Computed values

Compound, Space group, Functional, Remark, Electron effective mass [electron masses]
Bi2Ag2RbNaK2, "Pm, monoclinic", MN15-L, -, 0.17
Sr2HFCl2, P-4m2, hybrid DFT (HSE06), -, 0.50
Zn6Se5S, "P31m, trigonal", MS2, -, 0.13
PbNa2GeTe3Se, "Cm, monoclinic", DFT (r2SCAN), -, 0.51
Pb5S4Te, R-3m, DFT (PBEsol), doubtful, 0.12
MgPb2S2Se, Immm, mBEEF, -, 0.27
BeCu2SnSe4, I-4, r²SCAN+SOC, -, 0.09
Li2CuGaF6 (lithium copper gallium fluoride), "C2/m, monoclinic", TASK, -, 0.92
CuYMgAsP, "Cm, monoclinic", hybrid DFT (HSE06), doubtful, 0.45
NaInSnF6, P312, MS-B86bl, -, 0.73
Al4ZnAs4Se, "R3m, rhombohedral", DFT (PBEsol), -, 0.34
ScY2N3 (scandium yttrium nitride), "Immm, orthorhombic", mTASK, doubtful, 0.26
Ba2PdO4 (barium palladium oxide), "Cmmm, orthorhombic", r²SCAN+D3(BJ), -, 2.85
Ba3Al4O9 (barium aluminum oxide), "R-3m, rhombohedral", DFT (PBEsol), -, 0.95
NaLi5O6, Cm, DFT-LDA, -, 1.30
thionyl chloride (SOCl2), "P2_1/m, monoclinic", PBEsol+D3(BJ), doubtful, 2.40
Cd4ZnTe5 (cadmium zinc telluride), "R3m, rhombohedral", AM05, -, 0.07
RbCsGe2F6, "Pm, monoclinic", DFT-LDA, doubtful, 1.59
potassium hexafluoroaurate (KAuF6), "R-3, rhombohedral", vdW-DF-C09, doubtful, 5.95
Al6PAs5, "C222, orthorhombic", DFT (r2SCAN), -, 0.31
CsSr2O6I, R3, TASK, -, 1.38
NbRhPb intermetallic, "F-43m, cubic", rSCAN, -, 0.23
TlSbBr6, "C2/m, monoclinic", DFT (r2SCAN), doubtful, 0.96
AuYSTe, "R-3m, rhombohedral", r²SCAN+D3(BJ), -, 0.51